DFT results

## K1 Ni1 O2 [P3_121, No. 152]
r2SCAN+U results
average volume per atom: 15.1 A^3/atom